Calculated properties

bare Ru(0001), reaction Hf(NMe2)4 → C8H23HfN4* + H* (by C-H scission; Hf(NMe2)4 = tetrakis(dimethylamido)hafnium) at a full inhibitor layer of butanoic acid (bound by nPrCOOH → C4H7O2* + ½ H2; 6.3 per nm²), less one molecule per cell,, 1.57 nm² cell by r2SCAN+rVV10 => reacting C···H separation at the transition state 2.21 Å, reacting H···Ru separation at the transition state 3.06 Å, reacting C···Ru separation at the transition state 3.76 Å